ordered Ga0.375Al0.625P0.625As0.375 (Cm) / GFN1-xTB (tight binding) / arithmetic mean of the Voigt and Reuss shear moduli: 34.98 GPa / Young's modulus (Voigt–Reuss–Hill average): 89.26 GPa / ν_VRH: 0.276 / HV (empirical estimate): 5.282 GPa
Nb3B2 (P4/mbm) / HSE06 / mean atomic volume: 13 A^3/atom
La2Mn3ZnGe4 (P-4m2) / r²SCAN / density of states within about 0.4 eV of the Fermi energy: 0.441 states/eV per atom / electron spin polarization in an energy window around EF: -40.71 % / maximum spin magnetic moment on a single atom: 3.900 μ_B
Zr4InC2S (P-6m2), neutral sulfur monovacancy (V(S)), 32-atom cell / vdW-DF-C09 / density of states within about 0.4 eV of the Fermi energy: 0.314 states/eV per atom
Y2Ti2Ga2B (C2/m) / HSE06 / density of states within about 0.4 eV of the Fermi energy: 0.500 states/eV per atom
LaIrSiP (P4/nmm), neutral Si-on-Ir antisite, 32-atom cell, from the pure elements / LDA (remark: doubtful: it includes the strain energy of another functional's geometry) / E_f: 2.1 eV
ordered InP0.2As0.4Sb0.4 (I-4m2) / PET-OMat-S (machine-learned potential) / lowest Γ-point phonon frequency excluding acoustic modes (imaginary reported as negative): 34.11 1/cm
NbPtSi (Pnma) / r²SCAN / density of states within about 0.4 eV of the Fermi energy: 0.527 states/eV per atom
GaAl2As3 (Pmn21), (100) surface, 12.1 Å film / HSE06 / average nearest-neighbour interatomic distance: 2.441 Å / vertical distance between the film's topmost and bottommost nuclei: 10.52 Å / minimum nearest-neighbour distance: 2.422 Å
ordered In0.5Ga1.5NAs (Pm), neutral native arsenic interstitial (As(i)), 32-atom cell, from the pure elements / PET-OMat-S (machine-learned potential) / E_f: 1.2 eV
Pd2Au3Sn2(010) slab (C2/m), 5.2 Å film / v2-sregTM / WF: 4.7 eV
Ag3Cu2 (R-3m), substitutional lead on the silver site (Pb(Ag)) (next to 12 Ag), 1 in 21 / GGA-PBEsol (remark: doubtful) / energy of substitution: 0.6 eV
In5GaP5As (P3m1), substitutional antimony on the phosphorus site (Sb(P)) (site 4 of 5), 1 in 20 / HSE06 / computed maximum gap around the Fermi energy: 0.760 eV / computed energy gap between occupied and unoccupied states: 0.760 eV
Na4TlI5 (Immm), (001) surface, 11.5 Å film / r²SCAN / conduction band minimum below the vacuum level: 1.9 eV
Zr3Ta5C8 (C2/m), neutral Zr vacancy (site 2 of 2), 48-atom cell, from the pure elements / GGA-PBEsol / E_f: 6.7 eV
Fe (I4/mmm), lead at a substitutional site (Pb(Fe)), 1 in 36 / GGA-PBEsol (remark: doubtful: the cells may be in different spin or electronic states, so their differences needn't come from the stated change) / length of lattice vector a: 2.459 Å / c-axis lattice parameter: 3.465 Å / relative change in volume per atom: 6.145 %